Relaxed structures from a DFT study of Fe on Hf's site in HfZrO4 (P-1)

They can include metastable forms and reference structures, such as a clean host or a free molecule. Learned potentials proposed many of the starting structures, and made any amorphous part.

A periodic cell (FeHf11O48Zr12, charge -4, net moment 2 μB), relaxed in HSE06 with forces of up to 0.17 eV/Å left:
72
Lattice="-6.0065 5.1987 -5.2178 -6.0416 -5.2094 -5.2139 -3.3502 0.0228 10.493" pbc="T T T"
O -8.489 -0.855 -6.993
Zr -10.292 0.271 -6.799
Hf -7.33 -2.399 -6.285
Hf -7.345 2.83 -6.27
O -9.019 1.742 -5.972
O -10.946 -1.263 -5.3
O -6.369 -3.976 -5.182
O -6.242 1.282 -5.082
O -11.379 1.287 -5.036
O -8.121 -1.752 -4.388
O -8.062 3.48 -4.385
Hf -9.85 -2.823 -4.134
Hf -9.777 2.375 -4.099
Zr -6.877 -0.281 -3.685
Zr -12.044 -0.216 -3.672
O -8.606 0.865 -3.379
O -10.47 -1.34 -2.703
O -5.362 -1.304 -2.657
O -5.295 3.811 -2.705
O -5.821 1.347 -2.483
O -6.016 -3.888 -2.447
O -10.923 1.321 -2.442
O -12.774 -0.864 -1.754
O -7.674 -0.898 -1.776
O -2.499 -0.847 -1.781
O -7.615 4.324 -1.773
Zr -9.355 0.218 -1.479
Zr -4.252 0.2 -1.515
Zr -14.502 0.273 -1.44
Hf -6.442 -2.403 -1.075
Hf -6.449 2.834 -1.074
O -8.201 -3.466 -0.768
O -8.177 1.733 -0.771
O -3.08 1.771 -0.83
O -10.042 -1.268 -0.086
O -4.861 -1.277 -0.079
O -5.372 1.261 0.108
O -10.484 1.273 0.165
O -7.225 -1.731 0.828
O -12.345 -1.748 0.856
O -7.182 3.451 0.854
Hf -8.929 -2.812 1.102
Hf -8.927 2.394 1.135
Zr -0.825 -0.157 1.545
Zr -11.2 -0.197 1.612
Zr -5.991 -0.232 1.585
O -7.772 -4.353 1.815
O -7.778 0.864 1.829
O -2.67 0.851 1.783
O -12.9 0.829 1.852
O -9.541 -1.342 2.535
O -4.392 -1.396 2.561
O -9.559 3.87 2.55
O -10.055 -3.824 2.748
O -4.996 1.403 2.712
O -10.07 1.384 2.785
O -6.729 -0.833 3.48
Zr -8.495 0.227 3.736
Zr -3.376 0.232 3.683
Hf -5.593 -2.375 4.211
Hf -5.563 2.832 4.166
O -7.301 -3.448 4.378
O -7.284 1.742 4.457
O -9.195 -1.189 5.129
O -3.943 -1.262 5.154
O -9.077 3.95 5.166
O -4.493 1.279 5.363
O -6.247 -1.699 6.065
Fe -8.012 -2.799 6.351
Hf -8.03 2.394 6.366
Zr -5.13 -0.231 6.767
O -6.86 0.88 7.071

A periodic cell (FeHf11O48Zr12, charge +3, net moment 1 μB), relaxed in HSE06 with forces of up to 0.22 eV/Å left:
72
Lattice="-6.0065 5.1987 -5.2178 -6.0416 -5.2094 -5.2139 -3.3502 0.0228 10.493" pbc="T T T"
O -8.547 -0.85 -7.062
Zr -10.246 0.161 -6.647
Hf -7.3 -2.36 -6.273
Hf -7.36 2.795 -6.332
O -9.086 1.704 -6.056
O -10.906 -1.252 -5.291
O -6.257 1.253 -5.112
O -6.121 -3.885 -5.044
O -11.395 1.276 -5.049
O -8.109 -1.648 -4.458
O -8.125 3.494 -4.449
Hf -9.813 -2.776 -4.056
Hf -9.841 2.42 -4.138
Zr -7.002 -0.158 -3.708
Zr -12.059 -0.216 -3.638
O -8.636 0.901 -3.419
O -5.449 -2.49 -2.868
O -10.442 -1.318 -2.654
O -5.328 3.92 -2.716
O -5.767 1.302 -2.463
O -10.909 1.36 -2.458
O -5.88 -3.781 -2.389
O -12.781 -0.873 -1.757
O -2.563 -0.901 -1.832
O -7.513 -0.833 -1.811
O -7.628 4.353 -1.807
Zr -14.515 0.175 -1.482
Zr -9.353 0.236 -1.477
Zr -4.13 0.341 -1.421
Hf -6.467 2.825 -1.054
Hf -6.573 -2.383 -0.886
O -8.169 1.739 -0.778
O -8.244 -3.474 -0.701
O -2.959 1.747 -0.735
O -4.933 -1.222 -0.166
O -9.997 -1.258 -0.035
O -10.486 1.27 0.137
O -5.312 1.338 0.174
O -7.201 3.499 0.811
O -7.237 -1.712 0.925
O -12.377 -1.621 0.864
Hf -8.922 2.414 1.121
Hf -8.972 -2.849 1.198
Zr -11.05 -0.227 1.548
Zr -0.944 -0.232 1.499
Zr -6.019 -0.154 1.563
O -13.013 0.994 1.634
O -7.773 -4.345 1.858
O -7.736 0.919 1.869
O -2.583 0.934 1.853
O -4.443 -1.318 2.489
O -9.592 3.869 2.535
O -9.572 -1.338 2.593
O -10.102 -3.872 2.816
O -10.069 1.348 2.753
O -4.9 1.38 2.782
O -6.696 -0.79 3.49
Zr -3.36 0.233 3.745
Zr -8.414 0.26 3.762
Hf -5.552 -2.368 4.115
Hf -5.547 2.844 4.199
O -7.346 -3.374 4.311
O -7.277 1.777 4.505
O -8.993 -1.304 5.244
O -4.081 -1.261 5.156
O -9.163 3.949 5.155
O -4.505 1.289 5.42
Fe -7.965 -2.791 5.942
O -6.45 -1.843 6.066
Hf -8.034 2.431 6.362
Zr -5.188 -0.216 6.792
O -6.871 0.891 7.1

A periodic cell (FeHf11O48Zr12, charge +3, net moment 3 μB), relaxed in HSE06 with forces of up to 0.32 eV/Å left:
72
Lattice="-6.0065 5.1987 -5.2178 -6.0416 -5.2094 -5.2139 -3.3502 0.0228 10.493" pbc="T T T"
O -8.528 -0.862 -7.03
Zr -10.225 0.161 -6.653
Hf -7.31 -2.344 -6.266
Hf -7.364 2.802 -6.325
O -9.08 1.71 -6.046
O -10.912 -1.259 -5.296
O -6.12 -3.878 -5.076
O -11.392 1.278 -5.052
O -6.267 1.319 -5.103
O -8.128 -1.663 -4.436
O -8.132 3.509 -4.447
Hf -9.825 -2.774 -4.056
Hf -9.84 2.421 -4.141
Zr -7.005 -0.142 -3.742
Zr -12.059 -0.212 -3.646
O -8.646 0.903 -3.424
O -5.364 -2.542 -2.857
O -10.455 -1.314 -2.658
O -5.337 3.901 -2.71
O -5.769 1.302 -2.463
O -10.905 1.367 -2.455
O -5.896 -3.798 -2.395
O -12.784 -0.859 -1.751
O -2.556 -0.887 -1.836
O -7.495 -0.84 -1.835
O -7.629 4.353 -1.808
Zr -14.536 0.152 -1.496
Zr -9.345 0.23 -1.482
Zr -4.139 0.338 -1.423
Hf -6.463 2.828 -1.054
Hf -6.565 -2.379 -0.893
O -8.175 1.742 -0.781
O -8.234 -3.473 -0.701
O -2.975 1.748 -0.739
O -4.93 -1.221 -0.166
O -9.992 -1.253 -0.046
O -10.489 1.281 0.139
O -5.328 1.332 0.175
O -7.208 3.506 0.814
O -7.233 -1.706 0.912
O -12.361 -1.645 0.882
Hf -8.918 2.41 1.12
Hf -8.971 -2.836 1.19
Zr -0.941 -0.23 1.502
Zr -11.05 -0.224 1.559
Zr -6.028 -0.152 1.57
O -12.997 0.784 1.714
O -2.589 0.931 1.848
O -7.768 -4.325 1.871
O -7.74 0.916 1.862
O -4.442 -1.313 2.496
O -9.583 3.871 2.54
O -9.563 -1.344 2.586
O -10.112 -3.874 2.8
O -10.065 1.354 2.76
O -4.907 1.38 2.783
O -6.714 -0.81 3.503
Zr -3.35 0.245 3.738
Zr -8.434 0.274 3.774
Hf -5.513 -2.353 4.106
Hf -5.55 2.847 4.197
O -7.31 -3.408 4.34
O -7.282 1.788 4.496
O -9.107 -1.188 5.215
O -4.082 -1.245 5.164
O -9.162 3.963 5.16
O -4.501 1.301 5.41
Fe -7.93 -2.805 5.9
O -6.449 -1.866 6.072
Hf -8.039 2.433 6.368
Zr -5.17 -0.18 6.801
O -6.884 0.869 7.083

A periodic cell (FeHf11O48Zr12, charge +4), relaxed in DD-RSH-CAM with forces of up to 0.33 eV/Å left:
72
Lattice="-6.0065 5.1987 -5.2178 -6.0416 -5.2094 -5.2139 -3.3502 0.0228 10.493" pbc="T T T"
O -8.579 -0.873 -7.1
Zr -10.235 0.189 -6.699
Hf -7.288 -2.343 -6.27
Hf -7.37 2.797 -6.335
O -9.06 1.677 -6.01
O -10.928 -1.236 -5.315
O -6.257 1.294 -5.113
O -6.08 -3.898 -5.039
O -11.379 1.297 -5.048
O -8.149 -1.616 -4.485
O -8.151 3.553 -4.482
Hf -9.807 -2.767 -4.062
Hf -9.826 2.422 -4.133
Zr -12.032 -0.192 -3.655
Zr -6.996 -0.158 -3.744
O -8.604 0.938 -3.39
O -5.428 -2.539 -2.876
O -10.462 -1.315 -2.67
O -5.372 3.888 -2.723
O -10.884 1.348 -2.453
O -5.743 1.277 -2.467
O -5.907 -3.789 -2.38
O -7.524 -0.867 -1.853
O -2.588 -0.921 -1.871
O -12.819 -0.933 -1.783
O -7.658 4.32 -1.82
Zr -14.53 0.174 -1.466
Zr -9.333 0.231 -1.48
Zr -4.125 0.342 -1.415
Hf -6.453 2.826 -1.063
Hf -6.563 -2.38 -0.892
O -8.22 -3.491 -0.662
O -8.142 1.712 -0.738
O -2.933 1.718 -0.713
O -4.949 -1.208 -0.166
O -10.033 -1.241 -0.047
O -10.474 1.298 0.139
O -5.3 1.352 0.174
O -12.395 -1.647 0.825
O -7.223 3.547 0.804
O -7.265 -1.661 0.905
Hf -8.925 2.417 1.129
Hf -8.985 -2.816 1.201
Zr -11.137 -0.169 1.532
Zr -0.935 -0.221 1.491
Zr -6.007 -0.137 1.559
O -13.015 0.961 1.691
O -7.727 -4.284 1.911
O -7.703 0.96 1.9
O -2.563 0.961 1.881
O -4.47 -1.312 2.494
O -9.602 3.885 2.534
O -9.615 -1.313 2.572
O -10.074 -3.869 2.819
O -10.062 1.348 2.752
O -4.894 1.36 2.785
O -6.766 -0.86 3.471
Zr -3.34 0.235 3.746
Zr -8.482 0.237 3.768
Hf -5.531 -2.377 4.119
Hf -5.527 2.819 4.189
O -7.239 -3.499 4.412
O -7.253 1.718 4.511
O -9.173 3.94 5.145
O -9.084 -1.244 5.21
O -4.089 -1.25 5.156
O -4.487 1.301 5.418
Fe -7.865 -2.937 6.028
O -6.477 -1.808 6.042
Hf -8.061 2.431 6.366
Zr -5.168 -0.2 6.789
O -6.824 0.945 7.114

A periodic cell (FeHf11O48Zr12, charge +4, net moment 4 μB), relaxed in DD-RSH-CAM with forces of up to 0.16 eV/Å left:
72
Lattice="-6.0065 5.1987 -5.2178 -6.0416 -5.2094 -5.2139 -3.3502 0.0228 10.493" pbc="T T T"
O -8.558 -0.889 -7.079
Zr -10.226 0.159 -6.632
Hf -7.357 -2.398 -6.286
Hf -7.393 2.785 -6.332
O -9.072 1.676 -6.012
O -10.915 -1.252 -5.279
O -6.158 -3.974 -5.119
O -6.197 1.275 -5.13
O -11.384 1.283 -5.019
O -8.151 -1.644 -4.478
O -8.146 3.534 -4.486
Hf -9.819 -2.783 -4.06
Hf -9.843 2.439 -4.131
Hf -4.709 2.44 -4.056
Zr -7.032 -0.148 -3.746
Zr -12.02 -0.217 -3.61
O -8.6 0.949 -3.399
O -5.46 -2.538 -2.769
O -10.435 -1.282 -2.651
O -5.336 3.922 -2.704
O -5.757 1.324 -2.455
O -5.898 -3.845 -2.363
O -10.845 1.378 -2.444
O -7.505 -0.851 -1.854
O -2.589 -0.914 -1.872
O -12.841 -0.997 -1.786
O -7.649 4.32 -1.848
Zr -14.597 0.09 -1.475
Zr -9.298 0.269 -1.472
Zr -4.157 0.315 -1.427
Hf -11.473 -2.31 -1.03
Hf -6.463 2.856 -1.038
Hf -6.566 -2.393 -0.883
O -8.125 1.726 -0.722
O -2.994 1.712 -0.733
O -8.197 -3.542 -0.599
O -4.946 -1.22 -0.158
O -9.971 -1.24 -0.039
O -10.46 1.284 0.133
O -5.323 1.34 0.187
O -12.367 -1.639 0.834
O -7.237 3.604 0.793
O -7.273 -1.648 0.897
Hf -8.915 2.427 1.121
Hf -8.976 -2.832 1.209
Zr -11.088 -0.221 1.536
Zr -0.951 -0.22 1.486
Zr -6.05 -0.131 1.569
O -12.963 0.904 1.725
O -7.73 0.984 1.941
O -2.558 0.964 1.875
O -7.646 -4.177 2.07
O -4.478 -1.283 2.488
O -9.613 3.876 2.53
O -9.593 -1.335 2.583
O -10.088 -3.881 2.78
O -10.093 1.336 2.752
O -4.869 1.41 2.786
O -6.753 -0.795 3.492
Zr -8.536 0.165 3.717
Zr -3.324 0.243 3.733
Hf -5.484 -2.323 4.107
O -7.283 -3.478 4.193
O -7.198 1.717 4.508
O -4.021 -1.237 5.125
O -9.136 -1.258 5.19
O -9.148 3.873 5.159
O -4.512 1.312 5.404
Fe -8.016 -2.722 5.932
O -6.362 -1.815 5.983
Zr -5.219 -0.234 6.749
O -6.893 0.885 7.048

A periodic cell (FeHf11O48Zr12, charge +2, net moment 4 μB), relaxed in DD-RSH-CAM with forces of up to 0.19 eV/Å left:
72
Lattice="-6.0065 5.1987 -5.2178 -6.0416 -5.2094 -5.2139 -3.3502 0.0228 10.493" pbc="T T T"
O -8.555 -0.895 -7.038
Zr -10.183 0.22 -6.737
Hf -7.275 -2.363 -6.259
Hf -7.363 2.802 -6.326
O -9.042 1.689 -5.973
O -10.9 -1.26 -5.316
O -6.19 -3.957 -5.095
O -6.271 1.296 -5.081
O -11.363 1.283 -5.04
O -8.136 -1.648 -4.459
O -8.152 3.555 -4.479
Hf -9.792 -2.802 -4.068
Hf -9.821 2.419 -4.126
Zr -11.916 -0.273 -3.671
Zr -7.008 -0.173 -3.728
O -8.604 0.934 -3.374
O -5.516 -2.525 -2.768
O -10.428 -1.327 -2.682
O -5.374 3.858 -2.722
O -10.874 1.343 -2.46
O -5.96 -3.832 -2.36
O -5.753 1.251 -2.446
O -2.565 -0.925 -1.863
O -12.801 -0.905 -1.83
O -7.555 -0.879 -1.831
O -7.657 4.312 -1.843
Zr -9.328 0.251 -1.457
Zr -14.544 0.157 -1.43
Zr -4.116 0.326 -1.416
Hf -6.448 2.847 -1.064
Hf -6.582 -2.401 -0.875
O -8.127 1.714 -0.733
O -2.94 1.709 -0.713
O -8.21 -3.563 -0.576
O -4.965 -1.228 -0.162
O -10.048 -1.254 -0.073
O -10.463 1.294 0.147
O -5.301 1.339 0.177
O -12.365 -1.695 0.842
O -7.222 3.61 0.774
O -7.313 -1.647 0.884
Hf -8.916 2.428 1.12
Hf -9.094 -2.71 1.154
Zr -0.928 -0.231 1.484
Zr -11.224 -0.146 1.564
Zr -6.048 -0.146 1.561
O -12.963 0.879 1.833
O -7.657 -4.203 1.888
O -7.709 0.986 1.892
O -2.564 0.953 1.893
O -4.481 -1.316 2.478
O -9.574 3.919 2.514
O -9.627 -1.277 2.574
O -10.015 -3.83 2.777
O -10.051 1.386 2.769
O -4.895 1.372 2.781
O -6.76 -0.827 3.43
Zr -3.345 0.231 3.74
Zr -8.47 0.257 3.763
Hf -5.559 -2.344 4.109
Hf -5.605 2.825 4.184
O -7.276 -3.489 4.251
O -7.293 1.732 4.52
O -4.013 -1.247 5.107
O -9.152 3.923 5.147
O -9.11 -1.215 5.213
O -4.52 1.303 5.399
Fe -7.869 -2.876 6.015
O -6.339 -1.722 5.982
Hf -8.031 2.4 6.379
Zr -5.192 -0.232 6.75
O -6.844 0.907 7.139

A periodic cell (FeHf11O48Zr12, charge -1, net moment 5 μB), relaxed in DD-RSH-CAM with forces of up to 0.18 eV/Å left:
72
Lattice="-6.0065 5.1987 -5.2178 -6.0416 -5.2094 -5.2139 -3.3502 0.0228 10.493" pbc="T T T"
O -8.572 -0.905 -7.057
Zr -10.262 0.243 -6.732
Hf -7.348 -2.394 -6.286
Hf -7.344 2.822 -6.292
O -9.043 1.706 -5.971
O -10.95 -1.272 -5.33
O -6.239 -3.905 -5.071
O -6.236 1.281 -5.079
O -11.352 1.279 -5.034
O -8.14 -1.705 -4.438
O -8.091 3.516 -4.429
Hf -9.831 -2.824 -4.119
Hf -9.778 2.383 -4.098
Zr -6.885 -0.275 -3.698
Zr -12.058 -0.217 -3.664
O -8.592 0.896 -3.359
O -5.345 -1.416 -2.754
O -10.494 -1.345 -2.714
O -5.344 3.836 -2.729
O -5.79 1.319 -2.465
O -5.886 -3.955 -2.377
O -10.909 1.34 -2.433
O -12.8 -0.89 -1.786
O -7.663 -0.926 -1.822
O -2.529 -0.899 -1.828
O -7.672 4.282 -1.815
Zr -9.344 0.218 -1.491
Zr -4.231 0.198 -1.516
Zr -14.489 0.262 -1.434
Hf -6.457 -2.413 -1.091
Hf -6.46 2.82 -1.076
O -3.035 1.696 -0.77
O -8.19 -3.501 -0.736
O -8.158 1.698 -0.74
O -10.054 -1.264 -0.097
O -4.912 -1.274 -0.115
O -5.353 1.268 0.146
O -10.476 1.283 0.178
O -12.371 -1.691 0.822
O -7.235 -1.699 0.797
O -7.217 3.51 0.804
Hf -8.943 -2.803 1.128
Hf -8.921 2.394 1.135
Zr -6.04 -0.225 1.539
Zr -0.858 -0.166 1.531
Zr -11.21 -0.188 1.574
O -7.736 -4.279 1.882
O -12.902 0.949 1.887
O -7.724 0.912 1.865
O -2.595 0.912 1.851
O -9.611 -1.323 2.517
O -4.472 -1.338 2.505
O -9.582 3.873 2.53
O -10.046 -3.843 2.796
O -4.907 1.349 2.765
O -10.038 1.361 2.795
O -6.783 -0.89 3.418
Zr -3.333 0.229 3.724
Zr -8.48 0.234 3.751
Hf -5.594 -2.376 4.181
Hf -5.569 2.83 4.164
O -7.277 -3.48 4.5
O -7.272 1.72 4.486
O -4.017 -1.259 5.128
O -9.175 -1.216 5.122
O -9.124 3.964 5.152
O -4.465 1.283 5.389
O -6.34 -1.689 6.04
Fe -7.932 -2.784 6.3
Hf -8.031 2.4 6.366
Zr -5.151 -0.222 6.781
O -6.834 0.917 7.103

A periodic cell (FeHf11O48Zr12, charge -2, net moment 4 μB), relaxed in DD-RSH-CAM:
72
Lattice="-6.0065 5.1987 -5.2178 -6.0416 -5.2094 -5.2139 -3.3502 0.0228 10.493" pbc="T T T"
O -8.555 -0.922 -7.028
Zr -10.241 0.244 -6.746
Hf -7.339 -2.411 -6.279
Hf -7.336 2.831 -6.288
O -9.037 1.718 -5.967
O -10.95 -1.27 -5.327
O -6.341 -3.974 -5.151
O -6.238 1.29 -5.072
O -11.347 1.288 -5.033
O -8.137 -1.719 -4.415
O -8.082 3.514 -4.421
Hf -9.832 -2.826 -4.123
Hf -9.778 2.388 -4.091
Zr -6.89 -0.271 -3.685
Zr -12.055 -0.213 -3.668
O -8.594 0.899 -3.355
O -10.494 -1.348 -2.719
O -5.385 -1.325 -2.665
O -5.336 3.843 -2.73
O -5.799 1.345 -2.466
O -5.899 -3.951 -2.366
O -10.907 1.336 -2.439
O -12.795 -0.898 -1.791
O -7.699 -0.933 -1.812
O -2.522 -0.886 -1.815
O -7.664 4.284 -1.814
Zr -9.356 0.221 -1.486
Zr -4.244 0.196 -1.518
Zr -14.49 0.27 -1.445
Hf -6.456 -2.402 -1.083
Hf -6.457 2.829 -1.077
O -3.059 1.718 -0.78
O -8.193 -3.493 -0.748
O -8.153 1.697 -0.743
O -10.052 -1.274 -0.105
O -4.903 -1.274 -0.087
O -5.361 1.264 0.146
O -10.47 1.279 0.18
O -12.355 -1.719 0.828
O -7.233 -1.7 0.804
O -7.205 3.497 0.81
Hf -8.948 -2.805 1.12
Hf -8.92 2.398 1.129
Zr -6.038 -0.225 1.548
Zr -0.846 -0.155 1.521
Zr -11.215 -0.195 1.591
O -7.746 -4.302 1.845
O -2.604 0.9 1.84
O -12.861 0.865 1.923
O -7.726 0.911 1.861
O -9.593 -1.323 2.518
O -4.472 -1.337 2.514
O -9.578 3.868 2.533
O -10.036 -3.824 2.765
O -4.909 1.348 2.761
O -10.032 1.365 2.802
O -6.783 -0.883 3.418
Zr -3.325 0.224 3.723
Zr -8.488 0.229 3.756
Hf -5.609 -2.374 4.202
Hf -5.57 2.826 4.162
O -7.275 -3.493 4.425
O -7.274 1.717 4.484
O -3.958 -1.261 5.117
O -9.217 -1.185 5.115
O -9.103 3.948 5.153
O -4.465 1.279 5.371
O -6.261 -1.647 6.016
Fe -7.992 -2.767 6.315
Hf -8.03 2.4 6.369
Zr -5.143 -0.224 6.77
O -6.842 0.914 7.105

A periodic cell (FeHf11O48Zr12, charge -3, net moment 3 μB), relaxed in DD-RSH-CAM with forces of up to 0.13 eV/Å left:
72
Lattice="-6.0065 5.1987 -5.2178 -6.0416 -5.2094 -5.2139 -3.3502 0.0228 10.493" pbc="T T T"
O -8.505 -0.866 -7.037
Zr -10.298 0.292 -6.802
Hf -7.34 -2.38 -6.312
Hf -7.346 2.844 -6.283
O -8.999 1.753 -5.949
O -10.967 -1.265 -5.317
O -6.345 -3.958 -5.202
O -6.223 1.299 -5.079
O -11.373 1.302 -5.031
O -8.131 -1.717 -4.429
O -8.072 3.53 -4.42
Hf -9.833 -2.808 -4.147
Hf -9.758 2.394 -4.116
Zr -6.882 -0.269 -3.699
Zr -12.045 -0.202 -3.689
O -8.581 0.902 -3.366
O -10.481 -1.339 -2.724
O -5.359 -1.287 -2.684
O -5.342 3.833 -2.738
O -6.027 -3.887 -2.473
O -5.794 1.352 -2.475
O -10.894 1.339 -2.449
O -12.795 -0.887 -1.81
O -7.68 -0.919 -1.822
O -2.51 -0.856 -1.829
O -7.651 4.311 -1.821
Zr -9.339 0.226 -1.499
Zr -4.236 0.21 -1.532
Hf -6.414 -2.404 -1.107
Hf -6.452 2.841 -1.091
O -8.189 -3.487 -0.767
O -8.152 1.712 -0.759
O -3.067 1.755 -0.814
O -10.049 -1.259 -0.119
O -4.878 -1.259 -0.097
O -5.363 1.271 0.127
O -10.463 1.294 0.163
O -12.357 -1.705 0.812
O -7.224 -1.686 0.789
O -7.215 3.511 0.795
Hf -8.938 -2.79 1.096
Hf -8.918 2.411 1.117
Zr -6.03 -0.221 1.529
Zr -0.826 -0.13 1.505
Zr -11.223 -0.174 1.598
O -7.747 -4.295 1.824
O -7.718 0.922 1.843
O -2.64 0.891 1.807
O -12.869 0.889 1.87
O -9.562 -1.309 2.496
O -4.47 -1.332 2.503
O -9.577 3.888 2.508
O -10.038 -3.803 2.73
O -4.921 1.365 2.744
O -10.022 1.388 2.787
O -6.778 -0.869 3.403
Zr -8.489 0.242 3.738
Zr -3.323 0.241 3.698
Zr -8.49 -4.91 3.754
Hf -5.607 -2.367 4.186
Hf -5.571 2.845 4.151
O -7.271 -3.479 4.396
O -7.268 1.724 4.465
O -9.208 -1.172 5.098
O -3.956 -1.247 5.099
O -9.084 3.969 5.138
O -4.464 1.293 5.347
O -6.262 -1.634 6
Fe -8.013 -2.761 6.316
Hf -8.032 2.417 6.357
Zr -5.139 -0.208 6.751
O -6.838 0.931 7.085

A periodic cell (FeHf11O48Zr12, charge -4), relaxed in DD-RSH-CAM with forces of up to 0.10 eV/Å left:
72
Lattice="-6.0065 5.1987 -5.2178 -6.0416 -5.2094 -5.2139 -3.3502 0.0228 10.493" pbc="T T T"
O -8.595 -0.948 -7.09
Zr -10.233 0.244 -6.784
Hf -7.36 -2.39 -6.328
Hf -7.387 2.804 -6.311
O -9.029 1.645 -5.904
O -6.588 -3.941 -5.257
O -10.958 -1.245 -5.314
O -6.226 1.277 -5.054
O -11.368 1.301 -5.049
O -8.182 -1.678 -4.445
O -8.107 3.489 -4.442
Hf -9.82 -2.824 -4.13
Hf -9.779 2.384 -4.08
Zr -6.888 -0.284 -3.704
Zr -12.063 -0.195 -3.654
O -8.582 0.908 -3.333
O -10.51 -1.35 -2.719
O -5.282 3.819 -2.691
O -5.444 -1.21 -2.582
O -5.814 1.374 -2.472
O -5.832 -3.898 -2.436
O -10.905 1.33 -2.437
O -7.77 -0.99 -1.838
O -12.816 -0.939 -1.797
O -2.545 -0.887 -1.816
O -7.628 4.29 -1.827
Zr -9.349 0.23 -1.49
Zr -4.261 0.204 -1.529
Zr -14.52 0.233 -1.316
Hf -6.437 -2.372 -1.098
Hf -6.437 2.845 -1.078
O -3.12 1.766 -0.801
O -8.148 -3.527 -0.734
O -8.13 1.688 -0.741
O -10.057 -1.272 -0.125
O -4.888 -1.277 -0.067
O -5.377 1.259 0.149
O -10.444 1.284 0.184
O -12.366 -1.695 0.806
O -7.242 -1.661 0.763
O -7.21 3.52 0.807
Hf -8.921 -2.83 1.123
Hf -8.908 2.408 1.13
Zr -0.77 -0.165 1.461
Zr -11.183 -0.206 1.569
Zr -6.029 -0.227 1.551
O -7.697 -4.246 1.897
O -7.695 0.935 1.868
O -2.592 0.938 1.85
O -12.651 1.019 2.036
O -9.585 -1.312 2.473
O -4.469 -1.329 2.523
O -9.61 3.85 2.519
O -10.029 -3.807 2.726
O -9.991 1.346 2.815
O -4.915 1.34 2.761
O -6.819 -0.928 3.373
Zr -3.293 0.215 3.697
Zr -8.487 0.227 3.771
Hf -5.567 2.827 4.153
Hf -5.66 -2.36 4.266
O -7.24 -3.542 4.511
O -7.243 1.676 4.509
O -3.9 -1.266 5.106
O -9.316 -1.13 5.052
O -9.173 3.813 5.108
O -4.44 1.282 5.354
O -6.245 -1.535 5.969
Fe -8.2 -3.723 6.237
Hf -8.039 2.398 6.374
Zr -5.127 -0.205 6.771
O -6.83 0.95 7.126

A periodic cell (FeHf11O48Zr12, charge -4, net moment 4 μB), relaxed in DD-RSH-CAM with forces of up to 0.14 eV/Å left:
72
Lattice="-6.0065 5.1987 -5.2178 -6.0416 -5.2094 -5.2139 -3.3502 0.0228 10.493" pbc="T T T"
O -8.511 -0.907 -7.012
Zr -10.271 0.224 -6.771
Hf -7.291 -2.447 -6.291
Hf -7.358 2.83 -6.283
O -9.051 1.699 -5.978
O -10.95 -1.272 -5.285
O -6.346 -3.963 -5.163
O -6.264 1.277 -5.078
O -11.372 1.275 -5.037
O -8.142 3.486 -4.455
O -8.118 -1.741 -4.407
Hf -9.815 -2.843 -4.128
Hf -9.781 2.376 -4.114
Zr -6.893 -0.275 -3.692
Zr -12.051 -0.228 -3.653
O -8.607 0.873 -3.368
O -10.464 -1.367 -2.707
O -5.392 -1.296 -2.656
O -5.195 3.812 -2.633
O -5.83 1.338 -2.47
O -5.888 -3.89 -2.377
O -10.903 1.321 -2.449
O -12.769 -0.898 -1.807
O -7.7 -0.927 -1.799
O -2.535 -0.885 -1.826
O -7.631 4.303 -1.782
Zr -9.359 0.214 -1.486
Zr -4.248 0.201 -1.536
Hf -6.455 -2.405 -1.083
Hf -6.441 2.826 -1.076
O -8.198 -3.488 -0.758
O -8.157 1.703 -0.763
O -3.06 1.718 -0.791
O -10.053 -1.28 -0.099
O -4.915 -1.279 -0.093
O -5.367 1.255 0.132
O -10.445 1.268 0.189
O -12.363 -1.732 0.825
O -7.236 -1.717 0.823
O -7.202 3.472 0.817
Hf -8.964 -2.822 1.131
Hf -8.923 2.394 1.13
Zr -6.034 -0.238 1.546
Zr -0.809 -0.205 1.547
Zr -11.217 -0.216 1.602
O -7.786 -4.348 1.797
O -7.728 0.894 1.846
O -2.644 0.876 1.843
O -12.857 0.847 1.911
O -9.571 -1.316 2.514
O -4.468 -1.347 2.511
O -9.599 3.838 2.525
O -10.207 -3.837 2.669
O -4.947 1.346 2.744
O -10.031 1.354 2.803
O -6.775 -0.879 3.42
Zr -8.529 -4.896 3.736
Zr -3.332 0.225 3.703
Zr -8.492 0.221 3.754
Hf -5.619 -2.399 4.212
Hf -5.584 2.828 4.158
O -7.168 -3.546 4.437
O -7.295 1.72 4.466
O -3.953 -1.26 5.127
O -9.197 -1.18 5.124
O -9.117 3.918 5.147
O -4.475 1.268 5.323
O -6.288 -1.658 6.02
Fe -7.976 -2.774 6.304
Hf -8.076 2.42 6.366
Zr -5.134 -0.216 6.764
O -6.896 0.885 7.073
